## iron(II) oxide (P4_2/mmc, no. 131), on the lattice of CuO
r2SCAN results
magnetic moment per atom: 1.99 μB/atom

## Gd2Mn2Si5Ge (Amm2, no. 38)
PBEsol+SOC results
magnetic moment per atom: 1.39 μB/atom

## TaWV2S8 (Pmm2, no. 25), +2.4% biaxial strain in the (010) plane, other dimensions held
HSE06+D3(BJ) results
magnetic moment per atom: 0.24 μB/atom

## L10 NiFe (P4/mmm), +3.6% shear strain between [001] and [100]
HISS results
magnetic moment per atom: 2.05 μB/atom
experiment: unstrained Fe0.5Ni0.5 (alloy, Fm-3m): saturation moment per atom 1.56 μB (single crystal, 300 K, disordered, volume magnetization)